Computed values

## Ag4Pt4ScY3 in Cm
HSE06 results
DOS within ~0.4 eV of E_F: 0.404 states/eV per atom
mixing enthalpy with respect to Cmcm YPtAg and Cmcm ScPtAg: 10.33 meV/atom